Computed values

Q: What does DFT-LDA give for a Sb-for-S substitution (Sb_S) (site 1 of 4) in NbMo3S8 (space group No. 25) (sublattice concentration 1/16)?
A: The density of states within about 0.4 eV of the Fermi level is 0.277 states/eV per atom.